{"compound": "RuRh5Pd2", "space_group": "I4/mmm", "system": "neutral Rh-on-Pd antisite, 32-atom cell", "method": "r2SCAN+D3(BJ)", "density of states within about 0.4 eV of the Fermi level [states/eV per atom]": 1.232}
{"compound": "GeSiW", "space_group": "Fmm2", "method": "HSE06", "density of states within about 0.4 eV of the Fermi level [states/eV per atom]": 0.100}
{"compound": "S2Se2TaW", "space_group": "Pm", "system": "Cl replacing Se (Cl_Se) (site 1 of 4), substituted fraction x = 1/8", "method": "MS1", "density of states within about 0.4 eV of the Fermi level [states/eV per atom]": 0.350}
{"compound": "TaNbW2S8", "space_group": "P-6m2", "system": "Sb substituting for S (site 2 of 4), 1 in 24", "method": "rVV10", "density of states within about 0.4 eV of the Fermi level [states/eV per atom]": 0.525}
{"compound": "HfZrN", "space_group": "P3m1", "system": "F substituting for N, 1 in 9", "method": "r2SCAN", "density of states within about 0.4 eV of the Fermi level [states/eV per atom]": 0.614}
{"compound": "Pd3Al", "space_group": "I4/mcm", "system": "Ge substituting for Al, 1 in 8", "method": "TM", "density of states within about 0.4 eV of the Fermi level [states/eV per atom]": 0.565}
{"compound": "Mn2S6Ti", "space_group": "P-3m1", "method": "LDA", "density of states within about 0.4 eV of the Fermi level [states/eV per atom]": 0.426, "spin polarisation near the Fermi level [%]": -30.91, "largest spin moment on one atom [μB]": 2.902}
{"compound": "Al2Mo3W2", "space_group": "R-3m", "method": "r2SCAN", "density of states within about 0.4 eV of the Fermi level [states/eV per atom]": 0.753, "energy of mixing from Al2W5 and Al2Mo5 in the R-3m structure [meV/atom]": -37.69}
{"compound": "Ag4AlCu3", "space_group": "R3m", "system": "In replacing Ag (In_Ag) (site 1 of 4), substituted fraction x = 1/16", "method": "r2SCAN+SOC", "density of states within about 0.4 eV of the Fermi level [states/eV per atom]": 0.272}
{"compound": "YB6", "space_group": "Pm-3m", "system": "Sn substituting for Y, 1 in 8", "method": "HSE06", "density of states within about 0.4 eV of the Fermi level [states/eV per atom]": 0.111}
{"compound": "Mg2RhAu", "space_group": "P4/mmm", "method": "vdW-DF2", "density of states within about 0.4 eV of the Fermi level [states/eV per atom]": 0.299}
{"compound": "Ag2Au3In", "space_group": "Pmmn", "method": "HSE06", "density of states within about 0.4 eV of the Fermi level [states/eV per atom]": 0.233}
{"compound": "AlRh3", "space_group": "I4/mmm", "system": "Pb replacing Al (Pb_Al), substituted fraction x = 1/8", "method": "optPBE-vdW", "density of states within about 0.4 eV of the Fermi level [states/eV per atom]": 0.913}
{"compound": "Ge2Ti", "space_group": "P6_222", "method": "HISS", "density of states within about 0.4 eV of the Fermi level [states/eV per atom]": 0.315}
{"compound": "AlGe3Sr2Zn4", "space_group": "P-4m2", "method": "PBEsol", "density of states within about 0.4 eV of the Fermi level [states/eV per atom]": 0.229}
{"compound": "La3IrPt2", "space_group": "C2/m", "method": "mBEEF", "density of states within about 0.4 eV of the Fermi level [states/eV per atom]": 0.606}
{"compound": "HfN4Ti5Zr2", "space_group": "Pmm2", "system": "Nb replacing Ti (Nb_Ti) (site 4 of 4), substituted fraction x = 1/15", "method": "r2SCAN", "density of states within about 0.4 eV of the Fermi level [states/eV per atom]": 0.472}
{"compound": "Ca3GaIr2", "space_group": "R-3c", "system": "neutral Ir vacancy (V_Ir), supercell of 24 atoms", "method": "LDA", "density of states within about 0.4 eV of the Fermi level [states/eV per atom]": 0.543}
{"compound": "Ti7As2S2", "space_group": "Imm2", "system": "neutral Ti vacancy (3-fold site), 33-atom cell", "method": "v2-sregTM", "density of states within about 0.4 eV of the Fermi level [states/eV per atom]": 0.750}
{"compound": "ScHfMo4", "space_group": "F-43m", "system": "Nb substituting for Mo, 1 in 16", "method": "BLYP", "density of states within about 0.4 eV of the Fermi level [states/eV per atom]": 0.895}
{"compound": "ScCoFeSi2", "space_group": "I-4m2", "system": "Os substituting for Fe, 1 in 5", "method": "OFR2", "density of states within about 0.4 eV of the Fermi level [states/eV per atom]": 0.558}
{"compound": "rhombohedral Sb", "space_group": "R-3m", "system": "Ti substituting for Sb, 1 in 32", "method": "r2SCAN", "density of states within about 0.4 eV of the Fermi level [states/eV per atom]": 0.425}
{"compound": "EuMg2Sb2", "space_group": "P-3m1", "system": "neutral Mg-on-Eu antisite (Mg_Eu), supercell of 30 atoms", "method": "HSE06", "remark": "doubtful", "density of states within about 0.4 eV of the Fermi level [states/eV per atom]": 0.010}
{"compound": "4Hb-TaS2", "space_group": "P63/mmc", "system": "Te substituting for Ta (site 1 of 2), 25% Te", "method": "r2SCAN+D3(BJ)", "density of states within about 0.4 eV of the Fermi level [states/eV per atom]": 0.473}